Computed values

Cl substituting for Si at the (103)[010] symmetric tilt grain boundary in C11b MoSi2, one solute atom per 0.99 nm² by DFT (PBEsol) (remark: not checked against measurements) → segregation energy from a substitutional site in bulk MoSi2 (negative if bound) (most stable site) -1.21 eV